{"formula": "epsilon-Au3In", "case": "(001)-oriented surface, 20.5-Å-thick slab", "xc": "optB88-vdW", "work function [eV]": 4.91}
{"formula": "C3Ti2Zr2", "sg": "C2/m, No. 12", "case": "(010)-oriented surface, 6.5-Å-thick slab", "xc": "PBEsol", "density of states within about 0.2 eV of the Fermi level [states/eV per atom]": 0.678}
{"formula": "S8Ti2VZr", "sg": "P-1, No. 2", "case": "neutral sulfur vacancy (site 3 of 4), supercell size: 36 atoms", "xc": "PBEsol", "density of states within about 0.4 eV of the Fermi level [states/eV per atom]": 0.455, "spin polarisation near the Fermi level [%]": 44.17, "net spin moment of the cell [μB]": 4.291, "largest spin moment on one atom [μB]": 1.133}
{"formula": "Al6GaN3P4", "sg": "R3m, No. 160", "case": "neutral phosphorus-on-nitrogen antisite defect (next to 3 Al and 1 Ga), supercell size: 42 atoms", "xc": "r2SCAN", "computed gap between filled and empty levels [eV]": 0.024}
{"formula": "Mn2NPY", "sg": "Cmcm, No. 63", "case": "(100)-oriented surface, 7.1-Å-thick slab", "xc": "SOGGA", "computed band gap [eV]": 0.00}
{"formula": "Nb2Co2In", "sg": "P4/mbm", "xc": "PBEsol", "volume [Å³/atom]": 14.9}
{"formula": "Co2FeNi4", "sg": "Cm, No. 8", "xc": "PBEsol+DMFT", "computed band gap [eV]": 0.00}
{"formula": "CdS2Zn", "sg": "Pmc2_1, No. 26", "case": "(110)-oriented surface, 6.8-Å-thick slab", "xc": "MACE-MPA-0 (machine-learned potential)", "surface energy [J/m2]": 0.32}
{"formula": "Sb4Se3Te3", "sg": "Immm, No. 71", "case": "(010)-oriented surface, 9.1-Å-thick slab", "xc": "HSEsol", "density of states within about 0.2 eV of the Fermi level [states/eV per atom]": 0.441}
{"formula": "AuIn3Zr4", "sg": "P4/mmm, No. 123", "case": "(110)-oriented surface, 4.4-Å-thick slab", "xc": "HSE06", "computed band gap [eV]": 0.00}
{"formula": "CHf3N2Zr", "sg": "R3m, No. 160", "xc": "r2SCAN", "lattice constant a [Å]": 3.236, "lattice constant c [Å]": 31.82}
{"formula": "Ag8GaZn2", "sg": "C2/m, No. 12", "case": "(001)-oriented surface, 12.2-Å-thick slab", "xc": "SOGGA", "density of states within about 0.2 eV of the Fermi level [states/eV per atom]": 0.361}